Calculations on C2H8ClNOGe in P-1 (constrained to the C2H8ClNOSi lattice) with evGW0@PBEsol yield a computed direct gap Eg,dir of 7.118 eV.